First-principles data

When Ba2CuZnGe2 (space group P-6m2) (cell parameters taken from Ba2CuZnSn2) is calculated with DFT (PBEsol), the density of states N(E) averaged over approximately EF ± 0.2 eV is 0.726 states/eV per atom, the directionally averaged bare plasma frequency is 2.808 eV, the in-plane Drude plasma frequency is 3.418 eV, the direction-averaged ρλ is 29.16 10⁻¹⁶ Ω m² and the in-plane ρ0 × λ (⊥ c) is 20.07 10⁻¹⁶ Ω m².
We ran HSE06 hybrid DFT on Ti2PdAg (space group P4/mmm) (remark: doubtful) and found that its density of states N(E) averaged over approximately EF ± 0.2 eV is 0.958 states/eV per atom.
We ran DFT (PBEsol) on In2AlNSb2 (space group P3m1) and found that its density of states N(E) averaged over approximately EF ± 0.2 eV is 0.214 states/eV per atom.
When MgNdPtGe2 (space group I-4m2) is calculated with r2SCAN meta-GGA, the density of states N(E) averaged over approximately EF ± 0.2 eV is 0.763 states/eV per atom, the spin polarisation in the vicinity of the Fermi level is 64.55 % and the largest on-site spin moment is 3.202 Bohr magnetons.
We ran HISS on Ti2MoC (space group C2/m) and found that its density of states N(E) averaged over approximately EF ± 0.2 eV is 0.400 states/eV per atom and its ⟨vF⟩ is 3.925 10⁵ m/s.
We ran r2SCAN+rVV10 on MgAgBi (space group P4/nmm) and found that its density of states N(E) averaged over approximately EF ± 0.2 eV is 0.141 states/eV per atom.
When ZnLi3 (space group I4/mmm) (cell parameters taken from ZnAl3) is calculated with HSE12, the density of states N(E) averaged over approximately EF ± 0.2 eV is 0.306 states/eV per atom and the ⟨vF⟩ is 10.57 10⁵ m/s.
We ran DFT (PBEsol) on SrCuSi (space group P4/nmm) (on the lattice of SrIrSi) and found that its density of states N(E) averaged over approximately EF ± 0.2 eV is 0.484 states/eV per atom, its directionally averaged bare plasma frequency is 3.647 eV, its in-plane Drude plasma frequency is 4.058 eV, its ħω_p,c is 2.643 eV, its direction-averaged ρλ is 18.52 10⁻¹⁶ Ω m² and its in-plane ρ0 × λ (⊥ c) is 15.14 10⁻¹⁶ Ω m².
We ran r2SCAN meta-GGA on Al2PAs (space group R-3m) (biaxially strained by +0.8% in the (0001) plane) and found that its density of states N(E) averaged over approximately EF ± 0.2 eV is 0.293 states/eV per atom, its elastic strain energy is 1.244 meV atom⁻¹ and its ⟨σ∥⟩ (tension positive) is 1.419 GPa.
We ran HISS on L21 ScPd2In and found that its density of states N(E) averaged over approximately EF ± 0.2 eV is 0.368 states/eV per atom and its ⟨vF⟩ is 8.781 10⁵ m/s.
We ran DFT-LDA on Si5C3 (space group R3m) and found that its density of states N(E) averaged over approximately EF ± 0.2 eV is 0.166 states/eV per atom.
We ran TPSS on Si4GeSn3 (space group Cmm2) (biaxially strained by +4.5% in the (001) plane) and found that its density of states N(E) averaged over approximately EF ± 0.2 eV is 0.044 states/eV per atom.
We ran HSEsol+SOC on LaZnSbN (space group R3m) (cell parameters taken from LaZnAsN) and found that its density of states N(E) averaged over approximately EF ± 0.2 eV is 0.316 states/eV per atom and its ⟨vF⟩ is 6.183 10⁵ m/s.
We ran r2SCAN meta-GGA on VTaNbIr (space group F-43m) (cell parameters taken from TiTaNbIr) and found that its density of states N(E) averaged over approximately EF ± 0.2 eV is 0.538 states/eV per atom.
When MgTiGa2 (space group P4/mmm) is calculated with HSE06 hybrid DFT, the density of states N(E) averaged over approximately EF ± 0.2 eV is 0.277 states/eV per atom and the ⟨vF⟩ is 6.930 10⁵ m/s.
When LaYSeTe (space group R3m) is calculated with LDA (VWN), the density of states N(E) averaged over approximately EF ± 0.2 eV is 0.492 states/eV per atom and the ⟨vF⟩ is 4.012 10⁵ m/s.